With phonons alone in r2SCAN, at 300 K, we obtain for PrRu2Si2 [I4/mmm] a mean free path of conduction electrons at 300 K with the r2SCAN meta-GGA of 10.4 nm.